Simulation summary

BaBiHgRb in F4̄3m
functional: PET-MAD-S 1.6 (machine-learned potential)
bulk modulus: 22 GPa

BeMgP₄Si₂ in I4̄
functional: PET-OMAD-S (machine-learned potential)
bulk modulus: 84 GPa

AlGa₇ in Fm3̄m
functional: PET-MAD-S 1.6 (machine-learned potential)
bulk modulus: 53 GPa

AlZr₄ in I4/m
functional: HISS
bulk modulus: 98 GPa

As₂La₃P in P3̄m1
functional: MACE-MPA-0 (machine-learned potential)
bulk modulus: 64 GPa

CdMgO₆Zn₄ in P3m1
functional: PBEsol
bulk modulus: 130 GPa

As₂SSe₅Sn₃ in P1
functional: PET-OMat-S (machine-learned potential)
bulk modulus: 31 GPa

Mg2Ge2AsP3 in C2
functional: r2SCAN
bulk modulus: 69 GPa

Al₄AsSb₃ in Pmm2
functional: PET-OMat-S (machine-learned potential)
bulk modulus: 52 GPa

GeO₈Si₂Sn in Cmmm
functional: PBEsol
bulk modulus: 250 GPa

TiSiC2 in P3m1
functional: PBEsol
bulk modulus: 180 GPa

Fe₂OSe₃Zn₂ in C222
functional: PBEsol
bulk modulus: 72 GPa

MoSi₂V₅ in P4̄m2
functional: PBEsol
bulk modulus: 220 GPa

Co2Ga3 in P-3m1
functional: HISS
bulk modulus: 173 GPa

Ca₃GeO₅ in P4̄3m
functional: PBEsol
bulk modulus: 103 GPa

SrGeSSe in P4/mmm
functional: PBEsol
bulk modulus: 57 GPa